DFT results

Ga5AlSb6 in No. 25, In-on-Ga substitution (site 2 of 3), 1 in 10 by mBEEF (remark: doubtful: it includes the strain energy of another functional's geometry) → energy of substitution 0.11 eV
GaAlP2 in P3m1, In substituting for Al (site 3 of 4), 1 in 16 by DFT (r2SCAN) → energy of substitution 0.93 eV
CdZn3Se3Te in No. 160, In-on-Cd substitution, 1 in 4 by r²SCAN+D3(BJ) → energy of substitution 1.24 eV
La6GeSe5 in No. 12, P-on-Se substitution (site 3 of 3), 1 in 15 by hybrid DFT (HSE06) → energy of substitution 0.58 eV
Hf3Zr3CN3 in No. 1, Sn-on-Zr substitution (next to 2 C and 4 N), 1 in 9 by DFT (PBEsol) → energy of substitution 5.57 eV
W3SnS7Se in No. 156, Bi-on-S substitution (site 7 of 7), 1 in 21 by PET-OMAD-S (machine-learned potential) (remark: doubtful: it includes the strain energy of another functional's geometry) → energy of substitution 2.24 eV
Ba5Ga5Sn in P-6m2, As substituting for Sn, 1 in 4 by hybrid DFT (HSE06) → energy of substitution -0.86 eV
Sn2Ge5Se2Te5 in No. 8, I-on-Se substitution (next to 6 Ge), 1 in 6 by DFT (PBEsol) → energy of substitution 0.53 eV
BaPd3Ge in Imma, Au substituting for Pd (site 2 of 2), 1 in 18 by MACE-MPA-0 (machine-learned potential) → energy of substitution 0.15 eV
Cd4HgS4Se in P1, Bi substituting for S (site 4 of 4), 1 in 12 by DFT (r2SCAN) → energy of substitution 2.49 eV
Ba3NiO4 in No. 167, Ga-on-Ni substitution, 1 in 4 by DFT (r2SCAN) → energy of substitution -0.97 eV
Rb4AuICl2 in No. 10, Te-on-Cl substitution (site 2 of 2), 1 in 8 by DFT (PBEsol) → energy of substitution 3.47 eV
LaSe2 in No. 14, S-on-Se substitution (next to 1 Se), 1 in 16 by TM (remark: doubtful: it includes the strain energy of another functional's geometry) → energy of substitution -0.13 eV
C in R-3m, P substituting for C (site 1 of 2), 1 in 64 by DFT (LDA) (remark: doubtful: it includes the strain energy of another functional's geometry) → energy of substitution 3.27 eV
Ni7Al in No. 225, Zn-on-Al substitution, 1 in 4 by BEEF-vdW → energy of substitution 1.10 eV
Li2NbO3 in No. 12, Mg-on-Li substitution (site 3 of 3), 1 in 12 by DFT (PBEsol) → energy of substitution 0.00 eV